crystal & theory & remark & result \\
\hline
decomposition Si2Cl6* → SiCl2SiCl3* + Cl* over Si-terminated PtSi(011), indexed with b < a < c & rev-vdW-DF2 & - & stretched Si-Cl bond length in the TS geometry (bond breaking) 2.21 Å; magnitude of the imaginary frequency at the transition state in the rigid-slab approximation 95 cm-1; net Bader charge of the adsorbate at the transition state -0.26 e; zero-point energy correction to the forward activation energy -0.02 eV \\
the reaction SiCl2* → SiCl* + Cl* on Si-terminated CoSi2(111) & rev-vdW-DF2 & - & stretched Si-Cl bond length in the TS geometry (bond breaking) 2.74 Å; magnitude of the imaginary frequency at the transition state in the rigid-slab approximation 102 cm-1; net Bader charge of the adsorbate at the transition state -0.42 e; zero-point energy correction to the forward activation energy -0.03 eV \\
Cl atom transfer from adsorbed Si2Cl6 to the Si-terminated C54-TiSi2(111) surface, leaving SiCl2SiCl3* & rev-vdW-DF2 & - & stretched Si-Cl bond length in the TS geometry (bond breaking) 2.34 Å; magnitude of the imaginary frequency at the transition state in the rigid-slab approximation 42 cm-1; net Bader charge of the adsorbate at the transition state -0.54 e; zero-point energy correction to the forward activation energy -0.03 eV \\
dissociation of adsorbed SiCl(CH3)3 into adsorbed Si(CH3)3 and Cl on Cu(111) & rev-vdW-DF2 & - & stretched Si-Cl bond length in the TS geometry (bond breaking) 2.50 Å; magnitude of the imaginary frequency at the transition state in the rigid-slab approximation 162 cm-1; net Bader charge of the adsorbate at the transition state -0.11 e; zero-point energy correction to the forward activation energy -0.02 eV \\
SiCl2N(CH3)2(a) → SiClN(CH3)2(a) + Cl(a) on NiSi(111)-Ni/Si & rev-vdW-DF2 & - & stretched Si-Cl bond length in the TS geometry (bond breaking) 2.69 Å; magnitude of the imaginary frequency at the transition state in the rigid-slab approximation 46 cm-1; net Bader charge of the adsorbate at the transition state -0.70 e; zero-point energy correction to the forward activation energy -0.01 eV \\
SiClCH3* → SiCH3* + Cl* on the Si-terminated (10-11) surface of hexagonal MoSi2 & rev-vdW-DF2 & the saddle has no imaginary mode on a rigid slab; the surface itself rearranges & stretched Si-Cl bond length in the TS geometry (bond breaking) 2.52 Å; net Bader charge of the adsorbate at the transition state -0.27 e; zero-point energy correction to the forward activation energy -0.01 eV \\
loss of one Cl atom from adsorbed SiCl2 to the surface, forming SiCl* and Cl*, on Si-terminated NiSi2(111) & rev-vdW-DF2 & - & stretched Si-Cl bond length in the TS geometry (bond breaking) 2.41 Å; magnitude of the imaginary frequency at the transition state in the rigid-slab approximation 92 cm-1; net Bader charge of the adsorbate at the transition state -0.38 e; zero-point energy correction to the forward activation energy -0.02 eV \\
dissociation of adsorbed SiCl2CH3 into adsorbed SiClCH3 and Cl on Ir(111) & rev-vdW-DF2 & - & stretched Si-Cl bond length in the TS geometry (bond breaking) 2.50 Å; magnitude of the imaginary frequency at the transition state in the rigid-slab approximation 69 cm-1; net Bader charge of the adsorbate at the transition state 0.49 e; zero-point energy correction to the forward activation energy -0.01 eV \\